Calculated properties

Formula	Symmetry	Case	Functional	Result
GeAsSe	Pnna	sheet, 3 layers	r²SCAN+D3(BJ)	electron affinity (EA) 3.8 eV
ScZr2C3	I4/mmm, #139	-	LDA	unit cell dimension a 3.264 angstrom; unit-cell parameter c 13.84 angstrom; mass density 5.935 g/cm^3; mean distance to the closest neighbouring atom 2.299 angstrom; smallest interatomic separation 2.290 angstrom
MgSc2Ga2(100) surface	P4/mbm, #127	film thickness 7.2 Å	PBEsol	work function φ 3.7 eV
C49 zirconium disilicide	-	neutral interstitial B atom (B(i)), 30-atom supercell	PBEsol	mean density of states in a window of roughly ±0.4 eV centred on EF 0.366 states/eV per atom